According to PBE, YLuAlN3 (Imm2) (at 4 GPa) has a V/N of 12 Å^3/atom.

At the r2SCAN level, a sheet of ordered MoSe0.5S1.5 shows an effective mass of electrons of 0.50 m₀.